Calculated properties

Task: estimate the HSE06 result for monoclinic Hg2BeTe3 (Cc, no. 9).
Answer: calculated minimum direct band gap 1.17 eV and calculated band-gap energy (incl. SOC) 0.89 eV

Q: What does r2SCAN give for monoclinic Zr4C3 (C2/m, no. 12)?
A: The E_f is -0.81 eV per atom.

Q: What does HSE06 give for orthorhombic TiSn3O8 (Immm, no. 71)?
A: The calculated minimum direct band gap is 3.76 eV.

Q: What does HSE06 give for α-magnesium pyrovanadate (P2_1/c, no. 14)?
A: The calculated band gap is 4.78 eV.

Task: estimate the r2SCAN result for orthorhombic KPd2Pb (Pmmn, no. 59).
Answer: crystal density 7.06 g/cm3, formation energy with respect to competing phases 24 meV atom⁻¹, cohesive energy 3.23 eV per atom and DOS at EF 0.38 per eV per atom

Task: estimate the linear response in r2SCAN result for rhombohedral Ti4WC5 (R-3m, no. 166).
Answer: electron-phonon coupling strength 0.60

Task: estimate the HSE06 result for monoclinic scandium oxyfluoride.
Answer: E_f -3.95 eV per atom

Q: What does Meep, on r2SCAN+U with the gap of HSE06 give for rhombohedral RbNiAsO4 (R-3, no. 148)?
A: The WGP ER (λ = 248 nm) is 0.2 dB and the wire-grid transmission for the passed polarisation at 248 nm is 99 %.